Computed values

Q: What does r2SCAN give for Sc$_3$Ni$_4$Sn$_2$ (P$\bar{3}$m1)?
A: The (ρλ)_max (worst transport axis) is 23.7 ×10⁻¹⁶ Ω m².

Q: What does r2SCAN give for CeIr$_2$Ge$_2$ (P4/nmm)?
A: The (ρλ)_max (worst transport axis) is 50.3 ×10⁻¹⁶ Ω m² and the transport spin polarization is -22 %.

Task: estimate the r2SCAN result for Y$_4$GeAs$_2$ (I$\bar{4}$2d).
Answer: (ρλ)_max (worst transport axis) 38.4 ×10⁻¹⁶ Ω m² and transport spin polarization 84 %

Task: estimate the r2SCAN result for Mg$_2$Pd$_8$Ag (C2/m).
Answer: (ρλ)_max (worst transport axis) 17.3 ×10⁻¹⁶ Ω m²

Q: What does r2SCAN give for Pd$_6$Au$_5$Al (Immm)?
A: The (ρλ)_max (worst transport axis) is 14.5 ×10⁻¹⁶ Ω m².

Q: What does r2SCAN give for V$_2$NiRh$_9$ (P4/mmm)?
A: The (ρλ)_max (worst transport axis) is 13.1 ×10⁻¹⁶ Ω m².

Task: estimate the r2SCAN result for Sc$_4$CoAs (Pnma).
Answer: (ρλ)_max (worst transport axis) 230 ×10⁻¹⁶ Ω m² and transport spin polarization 14 %

Q: What does r2SCAN give for Y$_3$ScPd$_2$ (Immm)?
A: The (ρλ)_max (worst transport axis) is 39.0 ×10⁻¹⁶ Ω m².

Task: estimate the r2SCAN result for BaMg5In2 (Immm).
Answer: (ρλ)_max (worst transport axis) 22.6 ×10⁻¹⁶ Ω m²

Task: estimate the r2SCAN result for Nb2VIr (Ama2).
Answer: (ρλ)_max (worst transport axis) 14.4 ×10⁻¹⁶ Ω m²

Q: What does r2SCAN give for LaMo2Ge2C (P4/mmm)?
A: The (ρλ)_max (worst transport axis) is 22.4 ×10⁻¹⁶ Ω m².

Task: estimate the r2SCAN result for ScZr$_3$Ir$_4$ (Pmmm).
Answer: (ρλ)_max (worst transport axis) 14.9 ×10⁻¹⁶ Ω m²

Task: estimate the r2SCAN result for Y$_2$Ga$_2$Sn (Cmmm).
Answer: (ρλ)_max (worst transport axis) 23.4 ×10⁻¹⁶ Ω m²

Task: estimate the r2SCAN result for HfZrP$_2$S$_2$ (Imm2).
Answer: (ρλ)_max (worst transport axis) 251 ×10⁻¹⁶ Ω m²

Q: What does r2SCAN give for Mg3Rh2Si3 (Pnma)?
A: The (ρλ)_max (worst transport axis) is 26.6 ×10⁻¹⁶ Ω m².

Q: What does r2SCAN give for YIrGe (P$\bar{6}$2m)?
A: The (ρλ)_max (worst transport axis) is 94.0 ×10⁻¹⁶ Ω m².

Q: What does r2SCAN give for Ca2Pd4Ga5 (Fmmm)?
A: The (ρλ)_max (worst transport axis) is 19.9 ×10⁻¹⁶ Ω m².

Q: What does r2SCAN give for Ni$_6$SbTe$_2$ (I4mm)?
A: The (ρλ)_max (worst transport axis) is 57.9 ×10⁻¹⁶ Ω m².

Q: What does r2SCAN give for NiAuSi2 (P-3m1)?
A: The (ρλ)_max (worst transport axis) is 17.4 ×10⁻¹⁶ Ω m².

Task: estimate the r2SCAN result for Zr$_6$NiPb$_2$ (P$\bar{6}$2m).
Answer: (ρλ)_max (worst transport axis) 38.8 ×10⁻¹⁶ Ω m²

Q: What does r²SCAN+rVV10 give for Sr$_3$Ag$_2$Sb$_3$ (Cmcm)?
A: The (ρλ)_max (worst transport axis) is 81.3 ×10⁻¹⁶ Ω m².

Q: What does r²SCAN+rVV10 give for IrIn$_6$Bi$_2$ (Amm2)?
A: The (ρλ)_max (worst transport axis) is 34.9 ×10⁻¹⁶ Ω m².

Task: estimate the r2SCAN result for La$_6$MgCu (I4/mmm).
Answer: (ρλ)_max (worst transport axis) 66.2 ×10⁻¹⁶ Ω m²

Task: estimate the r2SCAN result for Sr$_2$Ir$_3$ZnGe$_4$ (P$\bar{4}$m2).
Answer: (ρλ)_max (worst transport axis) 36.2 ×10⁻¹⁶ Ω m²